Calculated properties

1. trigonal Ga₈P₅As₃ (space group P3m1), neutral gallium vacancy defect (VGa) (site 2 of 8), supercell of 48 atoms: DFT-LDA (remark: doubtful) theoretical widest DOS gap near the Fermi level E_F 0.385 eV
2. cubic VMo(110) surface (space group Pm3̄m), 10.7 Å thick film: vdW-DF3-opt2 surface energy per unit area 3.01 J m-2